DFT results

Within hybrid DFT (HSE06), interstitial molecular N2 in amorphous InGaZnO4 (averaged over sites bordering voids, Fermi level at the bottom of the conduction band, N2 gas as reference) (remark: a learned potential made the glass; not checked against measurements; without dispersion) is found to have a formation energy in charge state 0 of 1.21 eV. TiI4/NiAl(110), clean surface (molecular adsorption, coverage 1.08 nm⁻²) was studied in r2SCAN+rVV10 (remark: at best metastable, as a reacted form is lower in r2SCAN+rVV10), where its closest bonding distance of adsorbate I to surface Al equals 2.94 Å, its closest bonding distance of adsorbate I to surface Ni equals 2.74 Å, its closest bonding distance of adsorbate Ti to surface Ni equals 2.26 Å and its largest Δd(I-Ti) on adsorption equals 0.274 Å. gaseous Ga(iPr)3⁻ (doublet, anion of: triisopropylgallium) was studied in ωB97X-D3(BJ), where its ZPE correction equals 7.557 eV. The band of the rock of SiH3 bonded to Si (mixed with the antisymmetric Si-C stretch of C bonded to four Si; rock of SiH2 bonded to C and Si; the higher in wavenumber of 2 such; one mode per cell) at the reacting site after the step Si2H6(g) → Si2H5* + H* (at the two atoms of one dimer (bare Si and bare C)) on bare Si(001)-2×1 (2.4 nm² surface cell) was studied in r2SCAN+rVV10 (remark: the product may have lower forms; less sure, as it couples to atoms that were held), where its band composition (share of the assigned motion) equals 26 %. Bis(ethylcyclopentadienyl)ruthenium adsorbed on a full inhibitor layer of (dimethylamino)trimethylsilane (bound by SiMe3(NMe2) + H* → SiC3H9* + C2H7N; 2.8 per nm²), less one molecule per cell, on amorphous SiO2 surface bearing 4.1 OH groups per nm² (surface cell area 1.45 nm²) was studied in transition-state theory on ωB97M-V//r2SCAN+rVV10 (remark: not checked against measurements; one patch of a glass that a learned potential made; the slab has a lower form; with estimated vibrations), where its molecular desorption activation energy from the local Arrhenius slope at 250 °C equals 0.77 eV, its log10 of the first-order rate constant for molecular desorption in s⁻¹ at 150 °C equals 9.0, its log10 of the first-order rate constant for molecular desorption in s⁻¹ at 250 °C equals 10.8 and its log10 of the first-order rate constant for molecular desorption in s⁻¹ at 350 °C equals 12.0. A surface Mo atom (bonded to O and 10 Mo, and to O of the adsorbate; 1.1 Å below the adsorbate-free surface's top heavy atom) beside intact adsorbed EtOH on Mo(110), with half a layer of O in threefold hollows (2×1) (coverage 0.89 per nm²) was studied in r2SCAN ΔSCF on r2SCAN+rVV10 geometries, where its E_B(Mo 3d5/2) (E_F = 0, calibrated to one experimental line) equals 228.19 eV, its Mo 3d5/2 core-level shift with respect to the substrate line equals 0.30 eV, its initial-state term of ΔE_B(Mo 3d5/2) relative to the substrate line equals 0.43 eV and its core-hole screening contribution to the Mo 3d5/2 BE shift relative to the substrate signal equals -0.13 eV. an N vacancy in a stack of orthorhombic Hf0.5Zr0.5O2 between TiN(111) electrodes with 5.6 more O per nm² (3.5 Å inside the electrode from interface 1, at a site bonded to 6 Ti, 6.3×10¹³ per cm²) was studied in LAK (remark: one site in one model; the oxide holds a little charge at the Fermi level; only its sign was checked against measurements), where its electron barrier shift (positive for an increase in effective work function) equals -0.01 eV. Within DFT (r2SCAN), C on Si's site next to Mg on Si's site in beta-Si3N4 (P63/m) (charge -1, C1 symmetry, local vibrational mode: the highest of 3 found about its light atoms, mainly a stretch of N-C) (remark: further local modes may be missing) is found to have a kinetic energy distribution (KED) fraction for the C atom in the defect of 0.59, a squared amplitude of the normalised mass-weighted eigenvector on one N atom at a distance of 1.32 Å from the defect C of 0.36 and an angle between the c axis and the displacement of the defect C atom of 36 deg.